Q: What does r2SCAN give for Ni_i in Ni3Si [Pm-3m, #221] ((Ni-Ni)_Ni dumbbell interstitial, ~⟨100⟩ orientation)?
A: The relaxation volume (128-site supercell) is 18.9 Å³, the Bader charge of the interstitial Ni atom is -0.74 e and the magnetic moment of the interstitial Ni atom is 0.21 μB.